Simulation summary

Crystal; Symmetry; Method; Remark; Result
YAl2BN4; P3m1; DFT-LDA; doubtful; electron effective mass 0.41 m_e
Pb2TiSnO6; P4/mmm; DFT (PBE); -; calculated smallest direct gap 1.840 eV